HSE06+D3(BJ)//r²SCAN+rVV10 run on Fe_6/GaN(101̄0) (clean surface), minimum-energy configuration found, non-reacted with the surface (remark: the same calculation in r2SCAN+rVV10 missed its lab check; the intact adatom is only metastable; a larger cell may hold a lower, longer shape; the flat form isn't level) finished: E_b/n relative to isolated adatoms (positive = attractive) = 0.35 eV
PBEsol run on β-Si₃N₄(0001) surface terminated with 6.0 NH₂ and 6.0 NH per nm², band of the free N-H stretch of hydrogen-bonded NH2 bonded to Si (the lower in wavenumber of 2 such; one mode per cell) at the reacting site before the step N-H* + N-Hf(NH2)3* → (N)2Hf(NH2)2* + NH3 (earlier: HfCl4 binds at N-H and loses Cl as HCl, then NH3 replaces the grafted group's Cl with NH2, releasing HCl (three times)), simulation cell of 1.5 nm² (remark: not checked against measurements; rough, from few k-points) finished: infrared intensity per cell, sum of the two in-plane polarizations = 27 km/mol
r2SCAN run on In-Ga-Zn oxide (amorphous, 1:1:4 metal atomic ratio), O atom (bonded to 4 Zn; 3.80 Å from the defect) at interstitial H (charge -1; as a hydroxyl; nearest metals Zn at 2.5 Å, Zn at 2.5 Å, Zn at 2.5 Å, Zn at 2.8 Å and Ga at 3.2 Å) (remark: not checked against measurements; a learned potential made the glass; it may ionize in a larger cell; metals trap two of the electrons, and in HSE06 such forms are almost never as stable as charge +1; without the cell's charged background, about 0.2 eV higher per unit of positive charge; with the core hole its sign may differ) finished: initial-state O 1s core-level binding energy shift relative to the O average in the defect-free film = -0.27 eV, change in the atom's initial-state O 1s binding energy on introducing the defect = 0.07 eV
rev-vdW-DF2 run on a-SiO₂ surface at a coverage of 4.1 OH/nm², band of the bend of OH bonded to Si (mixed with the motion of the slab's own bonds; the 2nd highest in wavenumber of 3 such; one mode per cell) at the reacting site after the step O-H* + O-MoCl4* → (O)2MoCl3* + HCl (earlier: MoCl5 binds at O-H and loses Cl as HCl), simulation cell of 1.5 nm² (remark: not checked against measurements; one small patch, and a learned potential made the glass; another conformer than in r2SCAN+rVV10; the product may have lower forms) finished: IR intensity per cell from the dynamic dipole normal to the surface = 20 km/mol